Simulation summary

Formula; Case; Method; Remark; Result
gaseous GeCl2(OH)2; name: dichlorodihydroxygermane; r2SCAN-D4//ωB97X-D3(BJ); not checked against measurements; "first vertical ionization energy 11.06 eV; IE_ad 10.87 eV; adiabatic electron affinity 1.49 eV; E(neutral) − E(anion) at the anion's equilibrium geometry 3.36 eV"
gaseous Rh(NH2); name: amidorhodium; r2SCAN-D4//ωB97X-D3(BJ); not checked against measurements; "first vertical ionization energy 7.40 eV; IE_ad 7.42 eV; vertical first electron affinity 0.79 eV; adiabatic electron affinity 0.86 eV"
gaseous Ru(EtCp)Et(CO)2; name: dicarbonyl(ethyl)(ethylcyclopentadienyl)ruthenium; B2GP-PLYP-D3(BJ)//ωB97X-D3(BJ); "not checked against measurements; an electronic state is unsure"; first vertical ionization energy 8.23 eV
gaseous C2HF; name: fluoroacetylene; B2GP-PLYP-D3(BJ)//ωB97X-D3(BJ); -; "first vertical ionization energy 11.35 eV; IE_ad 11.09 eV"
gaseous [LiF]2; name: lithium fluoride dimer; ωB97M-V//ωB97X-D3(BJ); "not checked against measurements; unsure, as CCSD(T) disagrees"; "first vertical ionization energy 12.05 eV; IE_ad 10.35 eV"
gaseous Ta(OEt)3; name: triethoxotantalum; PBE0-D3(BJ)//ωB97X-D3(BJ); not checked against measurements; "first vertical ionization energy 5.55 eV; IE_ad 5.43 eV"
gaseous Hf(OMe)4(OH2); name: aquatetramethoxohafnium; ωB97M-V//ωB97X-D3(BJ); not checked against measurements; "first vertical ionization energy 9.59 eV; IE_ad 8.41 eV"
gaseous Al(dmae); name: (2-dimethylaminoethoxo)aluminium; r2SCAN-D4//ωB97X-D3(BJ); not checked against measurements; "first vertical ionization energy 6.93 eV; IE_ad 6.54 eV"
gaseous SrMe2; name: dimethylstrontium; ωB97M-V//ωB97X-D3(BJ); not checked against measurements; "first vertical ionization energy 7.18 eV; IE_ad 6.68 eV; vertical first electron affinity 0.49 eV; adiabatic electron affinity 0.57 eV; E(neutral) − E(anion) at the anion's equilibrium geometry 0.59 eV"
gaseous Si(CH2tBu)(OMe)3; name: trimethoxy(neopentyl)silane; ωB97M-V//ωB97X-D3(BJ); not checked against measurements; "first vertical ionization energy 9.81 eV; IE_ad 8.86 eV"
gaseous HfCl(NH2)3; name: triamidochlorohafnium; PBE0-D3(BJ)//ωB97X-D3(BJ); not checked against measurements; "first vertical ionization energy 9.15 eV; IE_ad 8.51 eV"
gaseous Ge(O)Me2; name: dimethyloxogermanium; B2GP-PLYP-D3(BJ)//ωB97X-D3(BJ); not checked against measurements; "first vertical ionization energy 9.29 eV; IE_ad 8.92 eV; adiabatic electron affinity 0.61 eV; E(neutral) − E(anion) at the anion's equilibrium geometry 1.47 eV"
gaseous MoO(OEt); name: ethoxooxomolybdenum; B2GP-PLYP-D3(BJ)//ωB97X-D3(BJ); not checked against measurements; "first vertical ionization energy 7.55 eV; IE_ad 7.46 eV; vertical first electron affinity 0.83 eV; adiabatic electron affinity 0.92 eV; E(neutral) − E(anion) at the anion's equilibrium geometry 0.93 eV"
gaseous Ge(CF3); name: (trifluoromethyl)germanium; CCSD(T)//ωB97X-D3(BJ); not checked against measurements; "first vertical ionization energy 8.34 eV; adiabatic IP (cation undergoes rearrangement) 7.29 eV; vertical first electron affinity 1.66 eV; adiabatic electron affinity 1.80 eV; E(neutral) − E(anion) at the anion's equilibrium geometry 1.89 eV"
gaseous SeO2Br; name: bromodioxoselenium; PBE0-D3(BJ)//ωB97X-D3(BJ); not checked against measurements; "first vertical ionization energy 10.96 eV; adiabatic IP (cation undergoes rearrangement) 9.22 eV; vertical first electron affinity 3.84 eV; adiabatic electron affinity 4.34 eV; E(neutral) − E(anion) at the anion's equilibrium geometry 4.58 eV"
gaseous SiF3(Me-amd); name: (N,N'-dimethylacetamidinato)trifluorosilane; r2SCAN-D4//ωB97X-D3(BJ); not checked against measurements; "first vertical ionization energy 8.60 eV; IE_ad 8.24 eV"